[PBE+D3(BJ)] In2Ga2SSe3 in Cm, no. 8: orientationally averaged effective hole mass (harmonic average) = 0.195 m0
[DFT (PBE)] Hf2TiSiO8 in Imm2, no. 44: orientationally averaged effective hole mass (harmonic average) = 1.822 m0
[PW91] Cs2Pb2Cl3Br3 in Amm2, no. 38: orientationally averaged effective hole mass (harmonic average) = 0.282 m0
[DFT-LDA] 2H-WTe2 in P63/mmc (remark: doubtful): orientationally averaged effective hole mass (harmonic average) = 1.109 m0
[PBE+D3(BJ)] ordered AuBr0.75Cl0.25 in Imm2, no. 44: orientationally averaged effective hole mass (harmonic average) = 0.409 m0, highest Γ-point phonon frequency of the simulation cell = 298.3 cm⁻¹, ΔH_mix relative to AuCl (I41/amd) and AuBr (I41/amd) = 0.044 meV atom⁻¹
[r²SCAN+rVV10] bismuth telluride in R-3m, no. 166: orientationally averaged effective hole mass (harmonic average) = 0.157 m0; vs experiment: hole mass = 0.2 m_e (300 K)
[DFT (PBEsol)] Ge3Sn2SiN8 in Pm, no. 6 (remark: doubtful): orientationally averaged effective hole mass (harmonic average) = 3.569 m0
[rVV10] Sn2Ge2Te3S3 in P21, no. 4: orientationally averaged effective hole mass (harmonic average) = 0.711 m0, ΔH_mix relative to SnGeS3 (P21/c) and SnGeTe3 (P21/c) = 23.24 meV atom⁻¹